First-principles data

LaY3Al4O12 [Im-3m] by MACE-MPA-0+D3(BJ) (machine-learned potential) (remark: doubtful: the cell and its end members may not have kept one structure) → LaAlO3–YAlO3 mixing energy (Pm-3m endmembers as reference) 2.770 meV per atom
La3YAl4O12 [Im-3m] by HSE06 (remark: doubtful: it includes the strain energy of another functional's geometry) → LaAlO3–YAlO3 mixing energy (Pm-3m endmembers as reference) 3.939 meV per atom